According to HSE06 on r2SCAN geometries, an In atom (neighbours O at 2.06, 2.13, 2.25 and 2.54 Å; H at 1.71 Å; nearest metal Zn at 3.05 Å; 1.71 Å from the defect) at an O vacancy with one H 2.8 Å away (charge -1; as H on metal; the missing O was bonded to 4 In; the metals nearest to the vacant site are In at 1.7 Å, In at 2.0 Å, In at 2.2 Å, In at 2.4 Å and Ga at 3.4 Å) in amorphous In-Ga-Zn oxide (In:Ga:Zn = 3:2:1) (remark: such values missed their lab check, which had only other elements; a learned potential made the glass; it may ionize in a larger cell; metals trap two of the electrons, and in HSE06 such forms are almost never as stable as charge +1) has a ¹¹⁵In nuclear quadrupole coupling constant (C_Q) of -544 MHz and an electric field gradient asymmetry parameter of 0.35. At the LAK on r2SCAN geometries level, an In atom (bonded to 5 O; 3.95 Å from the defect) at interstitial H (charge -1; as a hydroxyl; nearest metals Zn at 2.6 Å, In at 2.9 Å, In at 2.9 Å, Ga at 3.0 Å and In at 3.1 Å) in amorphous In-Ga-Zn oxide (In:Ga:Zn = 3:1:1) (remark: such values missed their lab check, which had only other elements; a learned potential made the glass; it may ionize in a larger cell; metals trap two of the electrons, and in HSE06 such forms are almost never as stable as charge +1) shows a ¹¹⁵In nuclear quadrupole coupling constant (C_Q) of 72 MHz. According to r²SCAN, an In atom (bonded to 6 O at 2.15 to 2.34 Å) in amorphous In-Ga mixed oxide with a molar In-to-Ga ratio of 2:1 (quenched sample no. 5, free of defects) (remark: such values missed their lab check, which had only other elements; a learned potential made the glass; the sign means little, as η is near 1) has a ¹¹⁵In nuclear quadrupole coupling constant (C_Q) of 149 MHz and an electric field gradient asymmetry parameter of 0.92. At the HSE06 on r2SCAN geometries level, an In atom (bonded to 5 O at 2.09 to 2.20 Å) in amorphous In-Ga mixed oxide with a molar In-to-Ga ratio of 1:5 (quenched sample no. 8, free of defects) (remark: such values missed their lab check, which had only other elements; a learned potential made the glass; the sign means little, as η is near 1) shows a ¹¹⁵In nuclear quadrupole coupling constant (C_Q) of 257 MHz. According to r²SCAN, an In atom (bonded to 5 O; 2.22 Å from the defect) at an O vacancy (charge +2; the missing O was bonded to 4 In; nearest metals In at 2.1 Å, In at 2.2 Å, In at 2.2 Å, In at 2.2 Å and Ga at 3.4 Å) in amorphous In-Ga mixed oxide with a molar In-to-Ga ratio of 1:1 (remark: such values missed their lab check, which had only other elements; a learned potential made the glass) has a ¹¹⁵In nuclear quadrupole coupling constant (C_Q) of 169 MHz and an electric field gradient asymmetry parameter of 0.63. At the r²SCAN level, an In atom (bonded to 4 O; to 5 O without the defect; 2.47 Å from the defect) at an O vacancy (charge 0; the missing O was bonded to 4 In; nearest metals In at 2.0 Å, In at 2.1 Å, In at 2.5 Å, In at 2.7 Å and Ga at 3.4 Å) in amorphous In-Ga-Zn-O (In:Ga:Zn = 4:1:1) (remark: such values missed their lab check, which had only other elements; a learned potential made the glass) shows a ¹¹⁵In nuclear quadrupole coupling constant (C_Q) of -262 MHz and an electric field gradient asymmetry parameter of 0.61. According to r²SCAN, an In atom (bonded to 5 O; 2.87 Å from the defect) at an O vacancy holding two H (charge 0; as two H on metals; the missing O was bonded to 3 In; nearest metals In at 2.0 Å, In at 2.3 Å, In at 2.5 Å, Zn at 2.9 Å and In at 3.4 Å) in amorphous In-Zn oxide (In:Zn = 5:1) (remark: such values missed their lab check, which had only other elements; a learned potential made the glass) has a ¹¹⁵In nuclear quadrupole coupling constant (C_Q) of 148 MHz and an electric field gradient asymmetry parameter of 0.85. At the HSE06 on r2SCAN geometries level, an In atom (bonded to 5 O; 3.13 Å from the defect) at interstitial H (charge -1; as H on metal; nearest metals In at 1.8 Å, In at 2.0 Å, In at 2.9 Å, In at 3.1 Å and In at 3.1 Å) in amorphous In2O3 (remark: such values missed their lab check, which had only other elements; a learned potential made the glass; usually not the lowest form at this charge; includes a lasting rearrangement of the glass) shows a ¹¹⁵In nuclear quadrupole coupling constant (C_Q) of 206 MHz. At the HSE06 on r2SCAN geometries level, an In atom (bonded to 6 O; 3.82 Å from the defect) at an O vacancy holding two H (charge 0; as two H on metals; the missing O was bonded to 2 In and 2 Zn; nearest metals In at 2.0 Å, Zn at 2.1 Å, Zn at 2.2 Å, In at 2.9 Å and Ga at 3.1 Å) in amorphous In-Ga-Zn-O (In:Ga:Zn = 1:1:4) (remark: such values missed their lab check, which had only other elements; a learned potential made the glass) shows a ¹¹⁵In nuclear quadrupole coupling constant (C_Q) of -193 MHz. According to r²SCAN, an In atom (neighbours O at 2.06, 2.12, 2.14, 2.21 and 2.29 Å; nearest metal In at 3.12 Å; 2.2 Å from the defect) at an O vacancy (charge +2; the missing O was bonded to 2 In and 1 Ga; nearest metals In at 2.2 Å, In at 2.3 Å, Ga at 2.8 Å, Ga at 3.3 Å and Ga at 3.5 Å) in amorphous In-Ga mixed oxide with a molar In-to-Ga ratio of 1:2 (remark: such values missed their lab check, which had only other elements; a learned potential made the glass; includes a lasting rearrangement of the glass) has a ¹¹⁵In nuclear quadrupole coupling constant (C_Q) of 163 MHz and an electric field gradient asymmetry parameter of 0.38. At the HSE06 on r2SCAN geometries level, an In atom (with a share of the trapped electrons; neighbours O at 2.23, 2.31 and 2.32 Å; nearest metal Zn at 3.07 Å; 4.09 Å from the defect) at interstitial H (charge -1; as a hydroxyl; nearest metals Zn at 2.3 Å, In at 2.5 Å, Zn at 2.6 Å, In at 2.8 Å and In at 2.8 Å) in amorphous In-Ga-Zn-O (In:Ga:Zn = 2:1:3) (remark: such values missed their lab check, which had only other elements; a learned potential made the glass; it may ionize in a larger cell; metals trap two of the electrons, and in HSE06 such forms are almost never as stable as charge +1) shows a ¹¹⁵In nuclear quadrupole coupling constant (C_Q) of 155 MHz and an electric field gradient asymmetry parameter of 0.68. At the HSE06 on r2SCAN geometries level, an In atom (bonded to 6 O; 3.68 Å from the defect) at an O vacancy (charge +2; the missing O was bonded to 4 In; nearest metals In at 2.3 Å, In at 2.4 Å, In at 2.5 Å, In at 2.8 Å and Zn at 3.4 Å) in amorphous In-Zn mixed oxide with a molar In-to-Zn ratio of 2:1 (remark: such values missed their lab check, which had only other elements; a learned potential made the glass) shows a ¹¹⁵In nuclear quadrupole coupling constant (C_Q) of -279 MHz. At the LAK on r2SCAN geometries level, an In atom (bonded to 5 O; 3.81 Å from the defect) at an O vacancy holding two H (charge +2; as one H on metal and a hydroxyl; the missing O was bonded to 2 In and 1 Ga; nearest metals Ga at 1.8 Å, In at 2.3 Å, In at 2.4 Å, Zn at 3.4 Å and Zn at 3.7 Å) in amorphous In-Ga-Zn oxide (In:Ga:Zn = 5:1:6) (remark: such values missed their lab check, which had only other elements; a learned potential made the glass) shows a ¹¹⁵In nuclear quadrupole coupling constant (C_Q) of 319 MHz. According to LAK on r2SCAN geometries, an In atom (with a share of the trapped electrons; neighbours O at 2.13, 2.20, 2.24, 2.39 and 2.42 Å; nearest metal Zn at 2.60 Å; 3.0 Å from the defect) at interstitial H (charge -1; as a hydroxyl; nearest metals Zn at 2.5 Å, Zn at 2.5 Å, Zn at 2.6 Å, Zn at 2.7 Å and In at 2.9 Å) in amorphous In-Zn mixed oxide with a molar In-to-Zn ratio of 1:5 (remark: such values missed their lab check, which had only other elements; a learned potential made the glass; it may ionize in a larger cell; metals trap two of the electrons, and in HSE06 such forms are almost never as stable as charge +1; includes a lasting rearrangement of the glass) has a ¹¹⁵In nuclear quadrupole coupling constant (C_Q) of -245 MHz and an electric field gradient asymmetry parameter of 0.34. According to r²SCAN, an In atom (bonded to 6 O; to 5 O without the defect; 3.60 Å from the defect) at interstitial H (charge -1; as H on metal; nearest metals Zn at 1.7 Å, Zn at 1.9 Å, In at 2.3 Å, Ga at 2.4 Å and Zn at 3.1 Å) in amorphous In-Ga-Zn-O (In:Ga:Zn = 5:1:3) (remark: such values missed their lab check, which had only other elements; a learned potential made the glass; usually not the lowest form at this charge) has a ¹¹⁵In nuclear quadrupole coupling constant (C_Q) of 145 MHz and an electric field gradient asymmetry parameter of 0.84. According to LAK on r2SCAN geometries, an In atom (bonded to 5 O and 1 H; to 5 O without the defect; 2.18 Å from the defect) at an O vacancy with one H 2.3 Å away (charge -1; as H on metal; the missing O was bonded to 3 In; the metals nearest to the vacant site are In at 1.3 Å, In at 2.0 Å, In at 2.5 Å, In at 3.7 Å and In at 3.8 Å) in amorphous In-Ga mixed oxide with a molar In-to-Ga ratio of 3:1 (remark: such values missed their lab check, which had only other elements; a learned potential made the glass; the structure isn't a minimum in HSE06; it may ionize in a larger cell; metals trap two of the electrons, and in HSE06 such forms are almost never as stable as charge +1) has a ¹¹⁵In nuclear quadrupole coupling constant (C_Q) of 161 MHz. According to r²SCAN, an In atom (bonded to 6 O; 3.70 Å from the defect) at an O vacancy holding one H (charge -1; as H on metal; the missing O was bonded to 3 In and 1 Zn; nearest metals In at 2.1 Å, In at 2.1 Å, Zn at 2.2 Å, In at 2.6 Å and Zn at 3.7 Å) in amorphous In-Ga-Zn-O (In:Ga:Zn = 10:1:1) (remark: such values missed their lab check, which had only other elements; a learned potential made the glass; it may ionize in a larger cell; metals trap two of the electrons, and in HSE06 such forms are almost never as stable as charge +1) has a ¹¹⁵In nuclear quadrupole coupling constant (C_Q) of -101 MHz and an electric field gradient asymmetry parameter of 0.43. According to LAK on r2SCAN geometries, an In atom (bonded to 5 O; 3.32 Å from the defect) at an O vacancy holding one H (charge -1; as H on metal; the missing O was bonded to 1 In and 3 Zn; nearest metals Zn at 2.2 Å, Zn at 2.2 Å, Zn at 2.2 Å, In at 2.3 Å and Zn at 2.7 Å) in amorphous In-Zn mixed oxide with a molar In-to-Zn ratio of 1:1 (remark: such values missed their lab check, which had only other elements; a learned potential made the glass; it may ionize in a larger cell; metals trap two of the electrons, and in HSE06 such forms are almost never as stable as charge +1; the sign means little, as η is near 1) has a ¹¹⁵In nuclear quadrupole coupling constant (C_Q) of -119 MHz. At the LAK on r2SCAN geometries level, an In atom (bonded to 6 O; 3.13 Å from the defect) at interstitial H (charge -1; as a hydroxyl; nearest metals Ga at 2.3 Å, In at 2.7 Å, In at 2.8 Å, In at 3.1 Å and Ga at 3.2 Å) in amorphous In-Ga-Zn-O (In:Ga:Zn = 2:3:1) (remark: such values missed their lab check, which had only other elements; a learned potential made the glass; it may ionize in a larger cell; metals trap two of the electrons, and in HSE06 such forms are almost never as stable as charge +1) shows a ¹¹⁵In nuclear quadrupole coupling constant (C_Q) of 184 MHz. At the r²SCAN level, an In atom (bonded to 5 O; to 4 O without the defect; 3.93 Å from the defect) at interstitial H (charge -1; as H on metal; nearest metals Zn at 1.6 Å, Zn at 1.7 Å, Zn at 2.8 Å, Zn at 3.1 Å and Zn at 3.2 Å) in amorphous In-Zn mixed oxide with a molar In-to-Zn ratio of 1:3 (remark: such values missed their lab check, which had only other elements; a learned potential made the glass; usually not the lowest form at this charge; includes a lasting rearrangement of the glass) shows a ¹¹⁵In nuclear quadrupole coupling constant (C_Q) of -216 MHz and an electric field gradient asymmetry parameter of 0.08. At the HSE06 on r2SCAN geometries level, an In atom (bonded to 5 O at 2.00 to 2.39 Å) in amorphous In-Ga-Zn-O (In:Ga:Zn = 1:2:1) (quenched sample no. 5, free of defects) (remark: such values missed their lab check, which had only other elements; a learned potential made the glass; the sign means little, as η is near 1) shows a ¹¹⁵In nuclear quadrupole coupling constant (C_Q) of 429 MHz. According to r²SCAN, an In atom (bonded to 5 O at 2.05 to 2.19 Å) in amorphous In-Ga-Zn-O (In:Ga:Zn = 1:4:1) (quenched sample no. 8, free of defects) (remark: such values missed their lab check, which had only other elements; a learned potential made the glass) has a ¹¹⁵In nuclear quadrupole coupling constant (C_Q) of 200 MHz and an electric field gradient asymmetry parameter of 0.18. At the r²SCAN level, an In atom (with a share of the trapped electrons; neighbours O at 2.18, 2.29, 2.35 and 2.51 Å; nearest metal Zn at 2.63 Å; 2.6 Å from the defect) at interstitial H (charge -1; as a hydroxyl; nearest metals Zn at 2.5 Å, In at 2.5 Å, Zn at 2.5 Å, In at 2.6 Å and Zn at 2.6 Å) in amorphous InGaZnO4 (cooled at 3 K/ps) (remark: such values missed their lab check, which had only other elements; a learned potential made the glass; it may ionize in a larger cell; metals trap two of the electrons, and in HSE06 such forms are almost never as stable as charge +1; includes a lasting rearrangement of the glass) shows a ¹¹⁵In nuclear quadrupole coupling constant (C_Q) of -353 MHz and an electric field gradient asymmetry parameter of 0.54. According to LAK on r2SCAN geometries, an In atom (bonded to 6 O; 2.75 Å from the defect) at an O vacancy holding two H (charge +2; as one H on metal and a hydroxyl; the missing O was bonded to 1 In and 2 Zn; nearest metals Zn at 1.9 Å, Zn at 2.0 Å, In at 2.1 Å, In at 3.3 Å and Ga at 3.4 Å) in amorphous In-Ga-Zn oxide (In:Ga:Zn = 3:1:2) (remark: such values missed their lab check, which had only other elements; a learned potential made the glass) has a ¹¹⁵In nuclear quadrupole coupling constant (C_Q) of 368 MHz. At the HSE06 on r2SCAN geometries level, an In atom (bonded to 6 O at 2.10 to 2.33 Å) in amorphous In-Ga-Zn-O (In:Ga:Zn = 2:1:2) (quenched sample no. 6, free of defects) (remark: such values missed their lab check, which had only other elements; a learned potential made the glass) shows a ¹¹⁵In nuclear quadrupole coupling constant (C_Q) of 227 MHz. At the r²SCAN level, an In atom (bonded to 5 O; to 6 O without the defect; 2.35 Å from the defect) at an O vacancy (charge 0; the missing O was bonded to 2 In, 1 Ga and 1 Zn; nearest metals Ga at 2.2 Å, Zn at 2.2 Å, In at 2.3 Å, In at 2.6 Å and In at 3.0 Å) in amorphous In-Ga-Zn-O (In:Ga:Zn = 2:1:1) (remark: such values missed their lab check, which had only other elements; a learned potential made the glass; includes a lasting rearrangement of the glass) shows a ¹¹⁵In nuclear quadrupole coupling constant (C_Q) of 163 MHz and an electric field gradient asymmetry parameter of 0.79. According to HSE06 on r2SCAN geometries, an In atom (bonded to 5 O; 3.42 Å from the defect) at an O vacancy holding one H (charge +1; as H on metal; the missing O was bonded to 1 In and 3 Zn; nearest metals Zn at 1.9 Å, Zn at 1.9 Å, In at 2.4 Å, Zn at 2.8 Å and In at 3.0 Å) in amorphous In-Zn mixed oxide with a molar In-to-Zn ratio of 1:2 (remark: such values missed their lab check, which had only other elements; a learned potential made the glass; includes a lasting rearrangement of the glass) has a ¹¹⁵In nuclear quadrupole coupling constant (C_Q) of -297 MHz.